- K3NaP2O6F2 [No. 164]: DSH theoretical widest gap near the Fermi level 9.617 eV, theoretical gap between filled and empty levels 9.617 eV